Computed values

## monoclinic HfO2 (P21/c), Al on Hf's site next to Lu on Hf's site, charge -1, spin 1/2, about C1 symmetry, nucleus: Hf with 7 O at 2.07 to 2.21 Å, 3.17 Å from the atom with the most spin
DD-PBE0 on HSE06 geometries results
remark: this charge is never the stable one
net unpaired spin inside the atomic Voronoi polyhedron: -0.005 electrons

## 4H-SiC (P63mc), interstitial Ir, 4H polytype, charge 0, spin 1/2, about C1 symmetry, nucleus: Si with 4 C at 1.77 to 1.89 Å, 1.77 Å from the atom with the most spin
PBEsol on HSE06 geometries results
net unpaired spin inside the atomic Voronoi polyhedron: 0.030 electrons

## HfZrO4 (Pc), La on Hf's site next to Ti on Hf's site, polar orthorhombic phase, Hf and Zr in alternate (001) planes, charge 0, spin 1/2, about C1 symmetry, nucleus: Hf with 7 O at 2.09 to 2.19 Å, 2.13 Å from the atom with the most spin
HSE06 results
remark: a lower, rearranged state exists
net unpaired spin inside the atomic Voronoi polyhedron: -0.008 electrons
local p-channel spin population (PAW-sphere projection): -0.001 electrons
atomic d spin population ρd (PAW sphere): -0.007 electrons